Calculated properties

| compound | theory | remark | C-Cl distance in the transition state (breaking bond) [Å] | magnitude of the transition state's imaginary frequency (rigid slab) [cm-1] | net Bader charge on the adsorbate in the transition state [e] | zero-point correction to the forward barrier [eV] |
|---|---|---|---|---|---|---|
| dissociation of adsorbed CH₃Cl into adsorbed CH₃ and Cl on Rh(111) | rev-vdW-DF2 | - | 2.41 | 364 | -0.19 | -0.11 |
| CH₃Cl* → CH₃* + Cl* on the Si-terminated TaSi₂(101̄2) surface | rev-vdW-DF2 | a structure isn't fully relaxed | 2.57 | 233 | -0.54 | -0.12 |
| the reaction CH3Cl* → CH3* + Cl* on Ir(111) | rev-vdW-DF2 | a stray imaginary mode, so a lower structure may lie near; the program warned about an electronic state | 2.53 | 329 | -0.15 | -0.11 |